| Formula | Symmetry | System | Method | Remark | Result |
|---|---|---|---|---|---|
| β-Si₃N₄ | P6₃/m | N-on-Si antisite defect (N_Si), charge +2, spin 1/2, about Cs symmetry, nucleus: N with 2 Si at 1.72 Å, with the most spin | HSE06 | - | isotropic ¹⁴N hfcc 24.0 MHz; b(¹⁴N) in A∥ = a + 2b 37.5 MHz; CQ(¹⁴N) 5.24 MHz; EFG asymmetry parameter η 0.65; Voronoi atomic spin population ρ 0.788 electrons; PAW-sphere s spin population of the atom 0.018 electrons |
| polar orthorhombic (Pca21) ZrO₂ with Y on 6.25% of the cation sites and compensating vacancies on 1.56% of the O sites, with the dopants filling adjacent cation planes in turn, normal to the polar phase's b axis | - | polar–spacer layer exchange pathway, uniform ferroelectric switching in a Zr₃₀Y₂O₆₃ supercell at zero stress | HSE06 on r2SCAN+rVV10 geometries | - | calculated band gap (at the transition state) 5.23 eV |
| pre-reaction complex of the gas-phase ligand exchange Ir(CH₂CHCH₂)(CO)₃ + BH₃ → IrH(CO)₃ + BH₂CH₂CHCH₂ | - | multiplicity = 1 | ωB97X-D3(BJ) | - | ΔS(298 K, 1 bar) relative to separated reactants -154.2 J/(mol K); r_Ir–B (extra reactant–reactant bond) 2.52 Å; bond order (Mayer) of the additional Ir···B bonding interaction between the reactants 0.20; total Hirshfeld charge of the reactant 1 fragment 0.40 e |
| unsaturated bond on a Ga atom bonded to three N atoms, close to the interface of Si₃N₄ on the polar faces of GaN | - | 0.6 Å into the GaN from interface 1, the Ga face, (0001), of GaN against Si3N4, total charge 0, reaction: Ga• + H2 → Ga-H + H | LC-ωPBE | one path at one site in one model; the released atom ends up bonded, not free; not checked against measurements | activation barrier in the forward direction 0.60 eV; reverse energy barrier 1.33 eV; reaction energy, ΔE -0.73 eV |
| bare W(110) slab | - | reaction [C4H12NSi]* + Zr(NMe2)4 → NMe2* + [C4H12NSi]Zr(NMe2)3* (Zr(NMe2)4 = tetrakis(dimethylamido)zirconium) at a full inhibitor layer of bis(dimethylamino)dimethylsilane (bound by SiMe2(NMe2)2 → SiC4H12N* + C2H6N*; 1.3 per nm²), supercell area of 1.48 nm² | rev-vdW-DF2//r2SCAN+rVV10 | not checked against measurements; from a constrained structure, not a true saddle | saddle-point energy relative to the isolated reactants 2.40 eV; activation barrier relative to the adsorbed state 3.06 eV |
| a free-standing (001) film of 6 cation layers cut from monoclinic (P21/c) ZrO2 | - | at -1.5% biaxial strain, bare | r2SCAN+rVV10 | not checked against measurements; the k-mesh can miss a band edge | bulk-referenced electron affinity (average of the two surfaces) 3.59 eV |
| antiparallel bilayer of MoS2 midway between AbA BaB and AbA CbC stacking | - | stacking listed bottom to top, anions in uppercase | RPA@PBEsol on r2SCAN+rVV10 geometries | not checked against measurements; sensitive to the layer spacing, which this method didn't relax | E − E(AbA BaB) 18.56 meV per unit cell |
| surface step Al(CH₃)₃* + RuCl₄* → Al(CH₃)₃Cl* + RuCl₃* on the aluminum-terminated (100) face of RuAl | - | - | rev-vdW-DF2 | close to its periodic image, so may depend on the cell's size; further bonds break past the saddle | dTS(Ru-Cl), breaking bond 2.96 Å; transition-state Al–Cl distance for the bond being formed 3.54 Å; rigid-slab imaginary frequency at the first-order saddle point, given as a positive number 118 cm-1; net Bader charge of the adsorbate at the transition state -3.38 e; ZPE correction to the forward barrier 0.01 eV |